DFT results

According to DFT-PBE, Li₄Na (R3̄m, rhombohedral) has a mass density of 0.72 g/cm³, an energy relative to the most stable decomposition products of 38 meV atom⁻¹, a crystal binding energy relative to isolated atoms of 1.46 eV/atom and a total density of states (TDOS) at EF of 0.47 per eV per atom.
According to r2SCAN+rVV10, AuHgRbSe₂ (Pccm, orthorhombic) has a mass density of 6.54 g/cm³, an energy relative to the most stable decomposition products of 88 meV atom⁻¹ and a crystal binding energy relative to isolated atoms of 2.68 eV/atom.